Simulation summary

compound & case & functional & remark & d(Ni–S) at the TS (bond formed) [Å] & d(H–O) at the TS (bond formed) [Å] & d(H–N) at the TS (bond formed) [Å] & R(S-H) in the transition-state geometry, bond broken [Å] & R(O-H) in the transition-state geometry, bond broken [Å] & TS bond length of the shorter of the two Ni–N bonds that are cleaved [Å] \\
\hline
silanol-terminated SiO2(101) in the α-cristobalite structure, α_OH = 4.9 OH/nm² (single silanols only) & reaction O-Ni(iPr-amd)* + H2S → O-Ni(SH)* + HiPr-amd (co-reactant's ligand exchange; following O-H* + Ni(iPr-amd)2 → O-Ni(iPr-amd)* + HiPr-amd; the grafted Ni is bonded to one O and one OH of the surface; iPr-amd = N,N'-diisopropylacetamidinato), slab model with a 1.63 nm² lateral cell & r2SCAN+rVV10 & the reference surface isn't in its lowest form; the reference surface relaxed to a lower form & 2.19 & 1.09 & 1.54 & 1.80 & 1.09 & 1.90 \\